Simulation summary

With HSE06-D3(BJ)//r2SCAN+rVV10, we obtain for the reaction O-Ru(EtCp)* + O3 → O-Ru(EtCpO3)* (oxidant's insertion; following O-H* + Ru(EtCp)(dmpd) → O-Ru(EtCp)* + Hdmpd; the grafted Ru is bonded to one O and one OH of the surface; dmpd = 2,4-dimethylpentadienyl) on α-cristobalite SiO₂(101) with single silanols (one OH per surface Si) at 4.9 per nm² (1.63 nm² surface cell) (remark: not checked against measurements) a reaction energy (from the separated reactants to the product) of -1.43 eV. With ωB97M-V/SMD//B3LYP-D4 with no outer waters, we obtain for the aqueous conversion of [Co(C2H3O3)(H2O)4]⁺ (octahedral, quartet, ligand bound by 1 alcohol OH and 1 carboxyl O, protonated at coordinated alcohol O) to [Co(C2H3O3)(H2O)5]⁺ (octahedral, quartet, ligand bound by 1 carboxyl O, protonated at alcohol O) (balanced by liquid water; ligand, in any protonation state: glycolate) (remark: not checked against measurements) a standard Gibbs energy change at 25 °C of 2.1 kJ/mol. Calculations on the etch step *NH + HCl(g) → Cl (on 1 Si) + *NH-H (HCl splitting its H-Cl bond; once the site has reacted with 1 HCl) on clean (0001) face of beta-Si₃N₄ (1.50 nm² surface cell) with r2SCAN+rVV10 (remark: not checked against measurements; no saddle was found; the surface is metastable, as it has a lower form) yield an activation barrier (from the start of the path) of 0.00 eV. Calculations on an O atom (bonded to 2 Ga and 1 Zn; 3.83 Å from the defect) at an O vacancy holding one H (charge -1; as H on metal; the missing O was bonded to 1 Ga and 3 Zn; nearest metals Ga at 1.6 Å, Zn at 1.6 Å, Ga at 2.0 Å, Ga at 3.2 Å and Ga at 3.3 Å) in amorphous oxide with a metal composition of In:Ga:Zn = 1:3:2 with r2SCAN meta-GGA (remark: not checked against measurements; a learned potential made the glass; it may ionize in a larger cell; metals trap two of the electrons, and in HSE06 such forms are almost never as stable as charge +1; without the cell's charged background, about 0.2 eV higher per unit of positive charge; with the core hole its sign may differ) yield an initial-state O 1s binding-energy shift (relative to its element's mean in the defect-free film) of -0.32 eV and an initial-state O 1s binding-energy shift (relative to the same atom without the defect) of -0.11 eV. With PBEsol (partly with r2SCAN force constants) + T-matrix and Boltzmann transport, we obtain for interstitial Li in diamond-cubic Ge (space group Fd-3m) (charge +1, no free-carrier scattering, 1e20 defects/cm³) (remark: the same calculation in r2SCAN missed its lab check on dopants that give free carriers; the host's gap nearly or wholly closes in this functional) a lattice thermal conductivity at 300 K (free paths limited by boundaries to 20 nm) of 6.51 W/(m K), a lattice thermal conductivity at 300 K (free paths limited by boundaries to 100 nm) of 13.8 W/(m K) and a lattice thermal conductivity at 300 K (free paths limited by boundaries to 1000 nm) of 26.2 W/(m K). Calculations on the Ar–Ru pair (neutral atoms, isolated) (most stable electronic state found) with scalar-relativistic r2SCAN yield a highest occupied orbital energy (0.25 Å apart) of -5.63 eV, a highest occupied orbital energy (0.3 Å apart) of -4.89 eV, a highest occupied orbital energy (0.35 Å apart) of -5.68 eV, a highest occupied orbital energy (0.4 Å apart) of -5.41 eV, a highest occupied orbital energy (0.45 Å apart) of -6.03 eV and a highest occupied orbital energy (0.5 Å apart) of -6.08 eV. Calculations on a Zn interstitial defect (Znᵢ) in cubic boron arsenide (space group F-43m) (net charge +2 per defect, number density 1 x 10^20/cm^3, scattering by free charge carriers excluded) with r2SCAN + T-matrix and Boltzmann transport (remark: this method missed its lab check on dopants that give free carriers) yield a reduction of the lattice thermal conductivity at 300 K of 91 % and an added thermal resistivity at 300 K of 6.9 m K/kW. Calculations on antipolar orthorhombic (Pbca) HfO2 with In on 3.12% of the cation sites and Nb on 3.12% of the cation sites (stress-free, one quasi-random Hf30InNbO64 cell) with HSE06 on r2SCAN+rVV10 geometries (remark: not checked against measurements) yield a highest filled level relative to the polar Pca21 phase's (aligned at the anions) of -0.12 eV and a lowest empty level relative to the polar Pca21 phase's (aligned at the anions) of -0.03 eV. With HSE06 hybrid DFT, we obtain for a complex of a F interstitial defect and a H interstitial defect (Fᵢ–Hᵢ) in monoclinic hafnium oxide (space group P2₁/c) (total spin moment of 1 μB in the -1 charge state and 0 μB in the -2 charge state, with a metastable structure in the -2 charge state) (remark: one charge is never the lowest (negative U); the pair isn't bound at some charges; one charge would lose its carrier to a band; such values missed their lab check) a relaxation energy (charge -1, from the geometry of charge -2) of 0.74 eV, a Huang Rhys factor (charge -1, from the geometry of charge -2) of 20, an effective phonon energy (charge -1, along the -1/-2 configuration coordinate) of 28 meV, a relaxation energy (charge -2, from the geometry of charge -1) of 0.54 eV, a Huang Rhys factor (charge -2, from the geometry of charge -1) of 13 and an effective phonon energy (charge -2, along the -1/-2 configuration coordinate) of 26 meV. Calculations on an adlayer of dmbd on Ru(10-15) (1.35 nm² cell, dmbd: 2,3-dimethylbutadiene) with RPBE//rev-vdW-DF2 (remark: not checked against measurements; a forced packing, past saturation) yield a mean adsorption energy per adsorbate (negative if bound) (3.7 per nm²) of 0.44 eV. Calculations on the reaction SiH* → H* + Si* on Rh(111) precovered with 7.9 CO per nm² (1.01 nm² cell) with rev-vdW-DF2 (remark: the barrier may be too high, as the path starts above the reactants' lowest state) yield a Si-H distance in the transition state (breaking bond) of 2.12 Å, a magnitude of the transition state's imaginary frequency (rigid slab) of 375 cm-1, a net Bader charge on the adsorbate in the transition state of 0.88 e and a zero-point correction to the forward barrier of -0.07 eV. Calculations on the cleavage of the Si-N bond in SiF₃-N(SiH₃)₂ (Si3N4 cluster model) by aqueous F⁻ in the presence of NH₄⁺ (with 3 extra water molecules treated explicitly, 1 mol L⁻¹ preassembled etchant, via an associative pathway) with r2SCAN-D4/SMD//B3LYP-D4 (remark: this method missed its lab check) yield a Gibbs energy of the reactant complex relative to the separated reactants (25 °C) of 29.1 kJ/mol, a Gibbs energy of the first intermediate relative to the separated reactants (adduct, 25 °C) of -33.0 kJ/mol, a Gibbs energy of the second transition state relative to the separated reactants (Si-O forms, 25 °C) of -4.8 kJ/mol, a Gibbs energy of the second intermediate relative to the separated reactants (adduct, 25 °C) of -11.7 kJ/mol, a Gibbs energy of the third transition state relative to the separated reactants (H transfer, 25 °C) of -5.2 kJ/mol and a Gibbs energy of the third intermediate relative to the separated reactants (adduct, 25 °C) of -7.3 kJ/mol. Calculations on an isolated pair of neutral Cr and Co atoms (lowest electronic state found, spin-unrestricted) with scalar-relativistic r2SCAN yield an expectation value of S² (1.1 Å apart) of 3.76, an expectation value of S² (1.2 Å apart) of 3.76, an expectation value of S² (1.3 Å apart) of 3.77, an expectation value of S² (1.4 Å apart) of 3.79, an expectation value of S² (1.5 Å apart) of 3.89 and an expectation value of S² (1.6 Å apart) of 3.99. With r2SCAN meta-GGA, we obtain for an In atom (bonded to 6 O at 2.10 to 2.29 Å) in amorphous indium zinc oxide with an atomic In:Zn ratio of 1:3 (defect-free, melt-quenched sample 1) (remark: such values missed their lab check, which had only other elements; a learned potential made the glass) a quadrupole coupling C_Q of ¹¹⁵In of -233 MHz and a field-gradient asymmetry η of 0.38. With r2SCAN+rVV10//rev-vdW-DF2, we obtain for the dissociation of adsorbed SiClN(CH₃)₂ into adsorbed SiN(CH₃)₂ and Cl on Mo/Si-terminated tetragonal MoSi₂(110) (remark: the same calculation in rev-vdW-DF2 missed its lab check) an activation barrier from the adsorbed reactant of 0.57 eV. Calculations on substitution of Ti by S at the coherent interface formed by C54 TiSi₂(001) and the O-terminated (0001) surface of α-quartz SiO₂ (most stable site, one solute atom per 0.59 nm², matched at 1:1 surface cells, rotated by 0.1°, SiO2 strained by -2.9% and -3.4%, with a the shortest axis and c the longest) with r2SCAN meta-GGA (remark: an idealized interface, with no sites tried inside the SiO2; a lower, rearranged form isn't counted) yield a shortest S-Si distance from the solute of 2.12 Å, a shortest S-Ti distance from the solute of 2.58 Å, a Bader charge of the S solute of -1.37 e and a Voronoi volume of the S solute of 18.0 Å³.